Calculated properties

- SiH₃OH on Si-terminated tetragonal WSi₂(112): detailed balance with unit sticking on rev-vdW-DF2 (remark: this method missed its lab check on binding energies) common logarithm of the desorption rate coefficient k_des in s⁻¹ at 200 °C 10.6, common logarithm of the desorption rate coefficient k_des in s⁻¹ at 300 °C 11.6, common logarithm of the desorption rate coefficient k_des in s⁻¹ at 400 °C 12.2
- dried amorphous SiO2, with strained, exposed Si and 1.4 free OH per nm², reaction [C6H6N]* + Ru(tmm)(CO)3 → [C6H6N]Ru(tmm)(CO)2* + CO (Ru(tmm)(CO)3 = tricarbonyl(trimethylenemethane)ruthenium) at a full inhibitor layer of aniline (bound by aniline → C6H6N* + H*; 1.4 per nm²), 1.45 nm² cell, gas at 10 Pa: transition-state theory on r2SCAN+rVV10 (remark: not checked against measurements; an unconfirmed saddle; one patch of a glass that a learned potential made; the slab has a lower form; with estimated vibrations) common logarithm of the net per-site reaction rate in s⁻¹ at 150 °C, competition from other reactions ignored -16.1, common logarithm of the net per-site reaction rate in s⁻¹ at 250 °C, competition from other reactions ignored -13.2, common logarithm of the net per-site reaction rate in s⁻¹ at 350 °C, competition from other reactions ignored -11.3